Computed values

With r²SCAN, we obtain for rhombohedral HfWC₂ (R3̄m) a bulk modulus B of 316 GPa.
Calculations on hexagonal Ta₂WC₃ (P6₃/mmc) with r²SCAN yield a bulk modulus B of 355 GPa.
With r²SCAN, we obtain for cubic Co₂VGa (Fm3̄m) a bulk modulus B of 212 GPa.
Calculations on V13S24 (C2/m) with r²SCAN yield a bulk modulus B of 49 GPa.
Calculations on tetragonal Ti₃W₃Re₃Pd (P4/mmm) with r²SCAN yield a bulk modulus B of 256 GPa.
Calculations on orthorhombic La₃Cu₄Si₄ (Immm) with r²SCAN yield a bulk modulus B of 77 GPa.
With r²SCAN, we obtain for Y2HfO5 (C2/c) a bulk modulus B of 101 GPa.
With r²SCAN, we obtain for hexagonal Y₄GaTe₃ (P6₃/mmc) a bulk modulus B of 60 GPa.
With r²SCAN, we obtain for monoclinic Pd₃Hg₇ (P2₁/m) a bulk modulus B of 68 GPa.
With r2SCAN+U, we obtain for orthorhombic Fe₂VO₄(AsO₄) (Amm2) a bulk modulus B of 96 GPa.
Calculations on orthorhombic Ta₃SiN (Cmcm) with r²SCAN yield a bulk modulus B of 266 GPa.
With GGA-PBEsol, we obtain for trigonal Ba₂Zr₂Al₇As (P3̄m1) a bulk modulus B of 36 GPa.
With r2SCAN+rVV10, we obtain for tetragonal B₄AsP₃ (I4̄2m) a bulk modulus B of 164 GPa.
Calculations on orthorhombic Ba₃Nd₂Ag₂O₅Te₂ (Cmc2₁) with r²SCAN yield a bulk modulus B of 64 GPa.
With r2SCAN+rVV10, we obtain for trigonal Bi₁₄SnTcAs₈S₁₂ (P3m1) a bulk modulus B of 41 GPa.
With r2SCAN+rVV10, we obtain for RbVN2 (C2/c) a bulk modulus B of 41 GPa.